Simulation summary

DFT (PBEsol) predicts that CdZr [P4/nmm] has an electronic density of states near the Fermi level (within about 0.2 eV) of 0.704 states/eV per atom, an average band velocity magnitude at EF of 4.153 10⁵ m/s, an intraband plasma frequency ωp (isotropic average) of 4.762 eV, a ħω_p,ab of 4.922 eV, an intraband plasma energy for polarisation parallel to the c axis of 4.424 eV and a (ρλ)_avg over directions of 12.42 10⁻¹⁶ Ω m².